Computed values

Calculations on S on Si's site next to interstitial N in diamond cubic Si (Fd-3m) (net spin 0 μB at charge +1 and 1 μB at charge 0) with HISS (remark: depends on the cell's size; from an extrapolated curve; such barriers missed their lab check, and real ones can be far lower) yield a ΔE_b for electron capture, q = +1 (classical, from potential energy curves along the configuration coordinate) of 0.00 eV.
Calculations on the point defect Ta_Hf in hafnium(IV) oxide (HfO2) (Pca21, no. 29) (N↑ − N↓ equivalent to 1 μB at q = -4 and 0 μB at q = -5) with HISS (remark: an unsure charge correction; such barriers missed their lab check, and real ones can be far lower) yield a ΔE_b for electron capture, q = -4 (classical, from potential energy curves along the configuration coordinate) of 0.04 eV and a Marcus activation energy for electron capture by the defect in charge state -4 of 0.04 eV.
With HSE06 hybrid DFT, we obtain for interstitial N in 4H-SiC (P63mc) (net spin 1 μB at charge +2 and 0 μB at charge +1) (remark: such barriers missed their lab check, and real ones can be far lower) a classical hole capture barrier at charge +1 from the configuration coordinate diagram of 0.08 eV and a nonradiative hole capture barrier in the Marcus approximation, charge state +1 before capture of 0.08 eV.
With r2SCAN meta-GGA, we obtain for the point defect Ni_i in wurtzite gallium mononitride (N↑ − N↓ equivalent to 1 μB at q = +1 and 0 μB at q = 0) (remark: such barriers missed their lab check, and real ones can be far lower) a ΔE_b for electron capture, q = +1 (classical, from potential energy curves along the configuration coordinate) of 0.07 eV, a Marcus activation energy for electron capture by the defect in charge state +1 of 0.02 eV and a nonradiative hole capture barrier in the Marcus approximation, charge state 0 before capture of 0.24 eV.
Calculations on the point defect Vac_Si in zircon-type hafnium(IV) silicate (total spin moment of 1 μB in the -3 charge state and 0 μB in the -4 charge state, with a metastable structure in the -4 charge state) with HSE06 hybrid DFT (remark: one charge is never the lowest (negative U); the carrier changes its orbital on the way; such barriers missed their lab check, and real ones can be far lower) yield a ΔE_b for electron capture, q = -3 (classical, from potential energy curves along the configuration coordinate) of 1.05 eV, a Marcus activation energy for electron capture by the defect in charge state -3 of 1.07 eV and a nonradiative hole capture barrier in the Marcus approximation, charge state -4 before capture of 0.34 eV.
Calculations on Sn on Si's site in α-quartz SiO2 (P3221) (net spin 0 μB at charge 0 and 1 μB at charge -1) with HISS (remark: the same atoms are lower as another defect; one vibration describes it poorly; such barriers missed their lab check, and real ones can be far lower) yield a ΔE_b for electron capture, q = 0 (classical, from potential energy curves along the configuration coordinate) of 0.00 eV and a Marcus activation energy for electron capture by the defect in charge state 0 of 0.00 eV.
With HISS, we obtain for a vacancy of N next to a vacancy of Si in beta-Si3N4 (P63/m) (on the N site with 3 Si neighbours at a mean 1.74 Å, net spin 1 μB at charge 0 and 0 μB at charge -1, in a metastable form at charge 0) (remark: such barriers missed their lab check, and real ones can be far lower) a classical hole capture barrier at charge -1 from the configuration coordinate diagram of 0.19 eV and a nonradiative hole capture barrier in the Marcus approximation, charge state -1 before capture of 0.15 eV.
Calculations on the point defect Ga_i in indium gallium zinc oxide (InGaZnO4) (P2/m, no. 10) (no cation disorder, net spin moment 0 μB in charge state +3 and 1 μB in charge state +2, charge state +3 being a metastable configuration) with r2SCAN meta-GGA (remark: the same atoms are lower as another defect; one charge is never the lowest (negative U); from an extrapolated curve; such barriers missed their lab check, and real ones can be far lower) yield a ΔE_b for electron capture, q = +3 (classical, from potential energy curves along the configuration coordinate) of 0.09 eV, a Marcus activation energy for electron capture by the defect in charge state +3 of 0.10 eV and a nonradiative hole capture barrier in the Marcus approximation, charge state +2 before capture of 0.21 eV.
With r2SCAN meta-GGA, we obtain for the point defect Cr_Ga in monoclinic gallium sesquioxide (Ga site surrounded by 6 O atoms averaging 2.00 Å away, m_tot(q = +1) = 2 μB, m_tot(q = 0) = 3 μB) (remark: such barriers missed their lab check, and real ones can be far lower) a ΔE_b for electron capture, q = +1 (classical, from potential energy curves along the configuration coordinate) of 0.50 eV and a Marcus activation energy for electron capture by the defect in charge state +1 of 0.62 eV.
With r2SCAN meta-GGA, we obtain for the point defect Ir_In in ZB indium monophosphide (N↑ − N↓ equivalent to 1 μB at q = +1 and 2 μB at q = 0) (remark: the spin is unsure; from an extrapolated curve; such barriers missed their lab check, and real ones can be far lower) a ΔE_b for electron capture, q = +1 (classical, from potential energy curves along the configuration coordinate) of 0.17 eV and a classical hole capture barrier at charge 0 from the configuration coordinate diagram of 0.34 eV.
Calculations on interstitial H in monoclinic ZrO2 (P21/c) (net spin 1 μB at charge 0 and 0 μB at charge -1, in a metastable form at charge 0) with HSE06 hybrid DFT (remark: one charge is never the lowest (negative U); such barriers missed their lab check, and real ones can be far lower) yield a ΔE_b for electron capture, q = 0 (classical, from potential energy curves along the configuration coordinate) of 0.13 eV and a Marcus activation energy for electron capture by the defect in charge state 0 of 0.14 eV.
Calculations on the point defect Pt_Ga in ZB gallium monoarsenide (N↑ − N↓ equivalent to 2 μB at q = +1 and 3 μB at q = 0) with DD-r2SCAN (remark: the spin is unsure; such barriers missed their lab check, and real ones can be far lower) yield a ΔE_b for electron capture, q = +1 (classical, from potential energy curves along the configuration coordinate) of 2.20 eV and a nonradiative hole capture barrier in the Marcus approximation, charge state 0 before capture of 0.07 eV.
Calculations on the point defect Vac_O in corundum (aluminum(III) oxide) (N↑ − N↓ equivalent to 0 μB at q = 0 and 1 μB at q = -1) with HSE06 hybrid DFT (remark: one charge is never the lowest (negative U); from an extrapolated curve; such barriers missed their lab check, and real ones can be far lower) yield a ΔE_b for electron capture, q = 0 (classical, from potential energy curves along the configuration coordinate) of 0.34 eV and a Marcus activation energy for electron capture by the defect in charge state 0 of 0.34 eV.